Simulation summary

Crystal & System & Theory & Remark & Initial-state oxygen 1s core-electron binding energy minus its mean value in the film without defects [eV] & Initial-state ΔBE(O 1s) vs. the same atom without the defect [eV] \\
\hline
glassy InGaZnO$_{4}$ & O atom (neighbours Ga at 1.82 Å (which has 4 O), Zn at 1.95 Å (4 O), In at 2.12 Å (6 O); 3.06 Å from the defect) at an O vacancy holding one H (charge -1; as H on metal; the missing O was bonded to 1 In and 3 Ga; nearest metals Ga at 2.0 Å, Ga at 2.2 Å, Ga at 2.5 Å, In at 2.5 Å and In at 2.9 Å) & DFT (r2SCAN) & not checked against measurements; a learned potential made the glass; metals trap two of the electrons, and in HSE06 such forms are almost never as stable as charge +1; without the cell's charged background, about 0.2 eV higher per unit of positive charge; with the core hole its sign may differ & -0.36 & -0.47 \\